| compound | symmetry | system | method | result | expt. |
|---|---|---|---|---|---|
| WMoRu4Ag2 | Amm2 | - | DFT (r2SCAN) | unit-cell edge length a 4.422 Å; cell parameter along the b axis 5.604 Å; unit-cell edge length c 9.552 Å; crystallographic density Dx 12.62 g/cm3; mean nearest-neighbour (NN) spacing 2.627 Å | - |
| HgZn2Se2Te | Cm | - | SOGGA | mean atomic volume 25.9 A^3/atom | - |
| ordered Ba0.5Ca0.5GeO3 | Fm-3m | - | rigid-ion Morse (force field) | frequency of the lowest Γ-point optical mode (negative values denote imaginary frequencies) 136.3 cm-1 | - |
| Al3NiPd2 | P4/mmm | - | hybrid DFT (HSE06) | mean atomic volume 13.4 A^3/atom | - |
| K2Cs2H3Br | Pmmm | - | DFT-LDA | θD from elastic constants 174.0 K | - |
| Os2Mg2P | P4/mbm | - | DFT (PBEsol) | frequency of the lowest Γ-point optical mode (negative values denote imaginary frequencies) 36.64 cm-1 | - |
| Cd3Ni2Pd | P4/mmm | - | SevenNet-0 (machine-learned potential) | highest Gamma-point phonon wavenumber of the calculated cell 194.9 cm-1 | - |
| Pt3Ti3Ge2Si | I-4m2 | - | DFT (PBEsol) | bulk modulus B 171 GPa | - |
| CoScC2 | Amm2 | - | DFT (PBEsol) | mean atomic volume 10.2 A^3/atom | - |
| Sc2CuLiS4 | I-42m | - | optB88-vdW | frequency of the lowest Γ-point optical mode (negative values denote imaginary frequencies) 70.10 cm-1 | - |
| Al2Zn2Ba | P4/mmm | - | DFT (r2SCAN) | near-Fermi-level density of states (DOS, window half-width ≈ 0.2 eV) 0.356 states/eV per atom; orientationally averaged unscreened plasma frequency 5.238 eV; intraband plasma energy for polarisation parallel to the basal plane 5.605 eV; Drude plasma energy ħω_p along the c axis 4.413 eV; directionally averaged resistivity–mean free path product 15.22 10⁻¹⁶ Ω m²; product of resistivity and electron mean free path in the ab plane 13.45 10⁻¹⁶ Ω m² | - |
| Rh2O3(II)-type Ga2O3 | - | +2% biaxial strain in the (100) plane, other dimensions held | DFT (r2SCAN) | static k value 17.7 | unstrained Ga2O3 (C2/m): static permittivity = 10 (approximate) |